Simulation summary

With HSE06 on r2SCAN geometries, we obtain for an O atom (bonded to 1 In and 3 Zn; 2.79 Å from the defect) at interstitial H (charge -1; as a hydroxyl; nearest metals Zn at 2.2 Å, Zn at 2.3 Å, In at 2.5 Å, In at 2.6 Å and In at 2.7 Å) in amorphous InGaZnO4 quenched at 270 K/ps (remark: such values missed their lab check; a learned potential made the glass; metals trap two of the electrons, and in HSE06 such forms are almost never as stable as charge +1; includes a lasting rearrangement of the glass) a C_Q(¹⁷O) of 2.55 MHz.